DFT results

- α-cristobalite SiO2(101) slab bearing 4.9 single silanols (≡Si-OH) per square nanometer of surface, band of the S-H stretch of SH bonded to Hf (one mode per cell) at the reacting site after the step O-HfI3* + H2S → O-HfI2(SH)* + HI (earlier: HfI4 binds at O-H and loses I as HI), cell covering 1.6 square nanometres: rev-vdW-DF2 (remark: not checked against measurements; the product may have lower forms) infrared intensity per cell for polarization perpendicular to the surface 0.3 km/mol
- amorphous InGaZnO4 with 6.9 OH per nm², band of the torsion of OH bonded to Ga (one mode per cell) at the reacting site before the step O-H* + SiMe3(NMe2) → O-SiMe3* + HNMe2, 1.2 nm² cell: PBEsol (remark: not checked against measurements; one small patch, and a learned potential made the glass) infrared intensity per cell for polarization perpendicular to the surface 0.9 km/mol
- Si(001)-(2×1):H surface (termination intact outside the sites involved), band of the rock of GeH3 bonded to Ge (2 modes per cell) at the reacting site after the step Ge2H6(g) → Ge2H5* + H* (at the two atoms of one dimer (bare Si and bare Ge)), cell covering 2.4 square nanometres: PBEsol (remark: not checked against measurements; the product may have lower forms) infrared intensity per cell for polarization perpendicular to the surface 6.6 km/mol
- clean Ru(0001), band of the umbrella of CH3 bonded to three Ru (2 modes per cell) at the reacting site before the step AlMe2* → AlMe* + Me* (earlier: AlMe3 monomer dissociates at its bond to Me), cell covering 1.0 square nanometres: PBEsol (remark: not checked against measurements; one Me had left the Al atom beforehand, which the equation doesn't show; other bonds also changed, which the equation doesn't show) infrared intensity per cell for polarization perpendicular to the surface 29 km/mol
- β-Si3N4(0001) with surface densities of 6.0 nm⁻² for NH2 and 6.0 nm⁻² for NH, band of the symmetric N-C stretch of CH3 bonded to N (one mode per cell) at the reacting site after the step N-Hf(NH2)(NMe2)2* + NH3 → N-Hf(NH2)2(NMe2)* + HNMe2 (earlier: Hf(NMe2)4 binds at N-H and loses NMe2 as HNMe2, then NH3 replaces the grafted group's NMe2 with NH2, releasing HNMe2), cell covering 1.5 square nanometres: rev-vdW-DF2 (remark: not checked against measurements; the product may have lower forms) infrared intensity per cell for polarization perpendicular to the surface 0.1 km/mol